DFT results

| crystal | case | method | remark | segregation energy relative to the same defect in bulk MoSi2 (negative = favourable) [eV] |
|---|---|---|---|---|
| diffusion of the pair of substitutional B and a vacancy on Si sites along the coincidence interface of tetragonal MoSi2(110) with Ti-terminated TiN(111) | matched at 4:9 surface cells, rotated by 0.1°, TiN strained by 0.9% and 0.6% | RPBE | the same calculation in r2SCAN missed its lab check; an idealized interface | -1.57 |
| diffusion of the interstitial H along the coincidence interface of tetragonal MoSi2(110) with two sheets of graphene | 4:13 surface unit cell match, twist angle 13.9°, graphene strain 2.1% and 1.8% | rev-vdW-DF2 | the same calculation in r2SCAN missed its lab check; an idealized interface | -1.18 |
| diffusion of the interstitial B along the (103)[010] symmetric tilt grain boundary in C11b MoSi2 | - | PBEsol | not checked against measurements | -0.56 |
| diffusion of the pair of substitutional P and a vacancy on Si sites along the coincidence interface of tetragonal MoSi2(110) with Si-terminated 3C-SiC(111) | domain-matched at 4:9 surface unit cells, 0.1° twist, SiC carrying strains of -2% and -2.3% | r2SCAN | this method missed its lab check; an idealized interface | -1.04 |